DFT results

Ag3AsS3 (C2/c), -3% uniaxial strain along [001]
functional: mBJ
direction-averaged hole mass mh (harmonic mean): 1.685 m_0

Li3Ni4NbO8 (C2/m, no. 12), spins ferromagnetic
functional: DFT (PBE)
remark: doubtful
magnetic moment per atom: 0.46 μ_B/atom

LiVTaO4 (P4322, no. 95)
functional: r2SCAN meta-GGA
magnetic moment per atom: 0.00 μ_B/atom

α-HgS
functional: r2SCAN+D4
calculated bandgap: 1.55 eV
experiment: band gap = 2.1 eV (red form)

Hf3NbO8 (P-4m2, no. 115), +2% biaxial strain in the (001) plane
functional: DFT (PBE)
remark: doubtful: the average over energy may be far from the value at the Fermi level itself, and can even change the other way
N(E) within ~0.4 eV of EF: 0.254 states/eV per atom

FeNi5 (P-3m1, no. 164), at 2 GPa
functional: DFT (PBEsol)
magnetic moment per atom: 0.43 μ_B/atom

HfCrTiN3 (P3m1, no. 156)
functional: DFT (PBEsol)
remark: not the ground state
calculated bandgap: 0.00 eV

CdSiN2 (P3m1, no. 156)
functional: optB88-vdW
remark: without LO-TO splitting
maximum zone-center phonon frequency (no LO-TO splitting): 1041 cm^-1